* barium magnesium niobate (P-3m1): HSE06 hybrid DFT electronic part of the relative permittivity (εel) 4.26, refractive index n 2.06, refractive index anisotropy (Δn) 0.028, normal-incidence reflectance below the band gap 0.121, electronic polarizability volume 25.6 Å³ per formula unit
* IrPTe (P213): r2SCAN meta-GGA electronic part of the relative permittivity (εel) 16.2, ionic contribution to the dielectric constant 4.42, refractive index n 4.02, refractive index anisotropy (Δn) 0.000, normal-incidence reflectance below the band gap 0.362, electronic polarizability volume 11.1 Å³ per formula unit
* stannite CFTS: r2SCAN and PBEsol+U electronic part of the relative permittivity (εel) 11.7, ionic contribution to the dielectric constant 1.67, refractive index n 3.42, refractive index anisotropy (Δn) 0.079, normal-incidence reflectance below the band gap 0.300, electronic polarizability volume 29.4 Å³ per formula unit
* Co4Ta2O9 (P-3c1): r2SCAN+U and HSE06 electronic part of the relative permittivity (εel) 4.49, ionic contribution to the dielectric constant 11.2, refractive index n 2.12, refractive index anisotropy (Δn) 0.075, normal-incidence reflectance below the band gap 0.129, electronic polarizability volume 21.1 Å³ per formula unit
* CuMnSbO6 (P42nm): HSE06 hybrid DFT electronic part of the relative permittivity (εel) 7.49, refractive index n 2.74, refractive index anisotropy (Δn) 0.196, normal-incidence reflectance below the band gap 0.216, electronic polarizability volume 15.0 Å³ per formula unit
* Ba4ZrN4 (P-1): HSE06 hybrid DFT electronic part of the relative permittivity (εel) 6.10, refractive index n 2.47, refractive index anisotropy (Δn) 0.129, normal-incidence reflectance below the band gap 0.179, electronic polarizability volume 30.5 Å³ per formula unit
* Ca5As3F (I4/mcm): r2SCAN meta-GGA electronic part of the relative permittivity (εel) 7.87, ionic contribution to the dielectric constant 17.3, refractive index n 2.81, refractive index anisotropy (Δn) 0.148, normal-incidence reflectance below the band gap 0.225, electronic polarizability volume 35.7 Å³ per formula unit
* yttrium titanium tantalate (P21/c): HSE06 hybrid DFT electronic part of the relative permittivity (εel) 4.44, refractive index n 2.11, refractive index anisotropy (Δn) 0.083, normal-incidence reflectance below the band gap 0.127, electronic polarizability volume 13.5 Å³ per formula unit